First-principles data

r2SCAN ΔSCF on r2SCAN+rVV10 geometries gives a surface Co atom (bonded to 7 Si, and to C of the adsorbate; 0.5 Å below the adsorbate-free surface's top heavy atom) beside intact adsorbed CH2 on adsorbate-free CoSi₂(111) cut to expose an intact Si-Co-Si sandwich layer (coverage = 0.91/nm2) (remark: its lab check passed, but had no case like this) a Co 2p3/2 chemical shift referenced to the substrate's own Co 2p3/2 line of -0.17 eV, an initial-state contribution to the substrate-referenced cobalt 2p3/2 binding-energy shift of -0.04 eV and a Co 2p3/2 core-level shift from the substrate line (final-state part only) of -0.13 eV.
r2SCAN+rVV10 gives the reaction C4H4N* + H2 → pyrrole + H* at a full inhibitor layer of pyrrole (bound by pyrrole + OH* → C4H4N* + H2O; 2.7 per nm²) on a-Al₂O₃ (7.2 OH/nm²) (surface cell area 1.11 nm²) (remark: this method missed its lab check on layers' densities and losses; one patch of a glass that a learned potential made; the slab has a lower form) an adsorbed-product state energy with respect to the isolated reactants of 0.85 eV, a reaction energy to the fully separated products, referenced to the separated reactants of 1.58 eV and a reaction energy for desorption of the gaseous product of 0.73 eV.
rev-vdW-DF2 on r2SCAN+rVV10 geometries predicts that single Ni atom on free-standing graphene with a six-atom vacancy (one ring removed) whose 6 edge atoms are each terminated by one H (remark: the same calculation in r2SCAN+rVV10 missed its lab check) has an E_ads at the most favorable site, referenced to the isolated atom, positive for binding of 1.79 eV, a saddle-point energy for permeation relative to the free atom of -0.92 eV, a most favorable site energy, adatom on the perfect sheet as reference of -0.28 eV and a transition-state energy for passing through the sheet, relative to an adatom on the pristine sheet of 0.59 eV.
r2SCAN + a Boltzmann size-effect model gives Pd₂LaSi₂ in No. 139 (monocrystalline with (001) top facet, current flow in the plane of that facet and normal to [100], zero surface specularity) (remark: not checked against measurements; its bulk resistivity comes from a calculation that missed its lab check) a resistivity at 295 K for a film thickness of 5 nm of 41.4 uOhm cm, a resistivity at 295 K for a film thickness of 10 nm of 34.0 uOhm cm and a resistivity at 295 K for a film thickness of 20 nm of 29.6 uOhm cm.
ωB97M-V//ωB97X-D3(BJ) gives gaseous AlH3(AsH3) (name: (arsine)trihydridoaluminium) (remark: not checked against measurements) a vertical ionization energy of 10.33 eV, an adiabatic ionization potential of 9.14 eV, an adiabatic electron affinity (optimised anion fragmented but still loosely held together) of 0.61 eV and a vertical photodetachment energy of the anion (loosely associated fragments) of 2.88 eV.
ωB97M-V//ωB97X-D3(BJ) predicts that gaseous GaH3(C2H4) (name: (ethylene)trihydridogallium) has a cation relaxation energy (E_rearranged − E_neutral geometry) of -2.60 eV.
ωB97X-D3(BJ) predicts that gaseous Ru(OAc)3⁺ (triplet, cation of: tris(acetato)ruthenium) has a charge on the Ru atom from Hirshfeld population analysis (HPA) of 0.85 e, a least positive Hirshfeld charge on one acetato ligand of 0.04 e, a most positive Hirshfeld charge on one acetato ligand of 0.06 e, a Hirshfeld spin density on Ru of 1.62, a lowest Hirshfeld spin population on one acetato ligand of 0.11 and a highest Hirshfeld spin population on one acetato ligand of 0.14.
rev-vdW-DF2//r2SCAN+rVV10 gives the reaction O-H* + Ru(EtCp)(NC4H4) → O-Ru(NC4H4)* + EtCpH (Ru(EtCp)(NC4H4) = (ethylcyclopentadienyl)(pyrrolyl)ruthenium) on a-TiO₂ (4.1 OH/nm²) (surface cell area 1.46 nm²) (remark: not checked against measurements; one patch of a glass that a learned potential made) an adsorbed-product state energy with respect to the isolated reactants of 0.09 eV.
HSE06 on r2SCAN geometries gives an O atom (bonded to 2 In, 1 Ga and 1 Zn; 2.31 Å from the defect) at interstitial H (charge +1; as a hydroxyl; nearest metals Zn at 2.4 Å, Ga at 2.5 Å, In at 2.8 Å, In at 2.9 Å and Zn at 2.9 Å) in amorphous InGaZnO₄ (remark: such values missed their lab check; a learned potential made the glass; includes a lasting rearrangement of the glass) a nuclear quadrupole coupling constant C_Q of ¹⁷O of -3.57 MHz.
transition-state theory on r2SCAN+rVV10 gives Mo(CO)6 adsorbed on a full inhibitor layer of butanal (bound by butanal → C4H7O* + ½ H2; 5.9 per nm²), less one molecule per cell, on clean (110) surface of molybdenum (in-plane cell area 1.54 nm², pressure of the gas 10 Pa) (remark: not checked against measurements; with estimated vibrations) a log10 of the equilibrium site occupancy (fraction of sites) by the intact molecule at 250 °C, neglecting reactions of -9.1.
r2SCAN on r2SCAN+rVV10 geometries predicts that one CO molecule in organosilicate glass (SiCOH) with CH2 as a quarter of its bridges (modelled as Si32C16O48H32) (remark: not checked against measurements; the glass is a bond-switching model) has an incorporation energy at the lowest-energy site (relative to the isolated gas species, negative if bound, median of 5 supercells) of -0.10 eV.
rev-vdW-DF2 predicts that the elementary step RhH(PF₃)₃* → RhH(PF₃)₂* + PF₃* on RhAl(110) with mixed Al/Rh termination (remark: this method missed its lab check) has a transition-state energy relative to the adsorbed reactant of 0.77 eV.